DFT results

At the PET-OMat-S (machine-learned potential) level, SnGeSe₄ [I-4] shows a formation energy of -0.29 eV per atom.

At the r2SCAN level, MgZn₃Se₃Te [Amm2] (-3% biaxial strain in the (001) plane) (remark: without LO-TO splitting) shows a highest zone-center phonon of 304 cm⁻¹.

At the PBEsol+SOC level, TaPt [Amm2] shows a density of states within about 0.2 eV of the Fermi level of 0.817 states/eV per atom.

According to HSE06, W₂SO₅ [P4mm] has a calculated band gap of 1.64 eV.

At the HSE06 level, Li₂SnGeSe₂S₂ [Cm] shows a volume of 23.1 Å³ per atom.

According to PBEsol+D3, K5H4Br [Immm] has a calculated band gap of 3.45 eV.

At the r2SCAN level, Zr₃Pb [P6₃/mmc] shows a density of 8.728 g/cm³, a mean distance to the nearest neighbour of 3.173 Å, a lattice constant a of 6.356 Å, a lattice constant c of 5.229 Å and a mean distance from the Pb site to its 12 nearest neighbours of 3.187 Å.

According to r2SCAN, Cs₄HCl₂Br [P2/m] has a calculated band gap of 3.64 eV.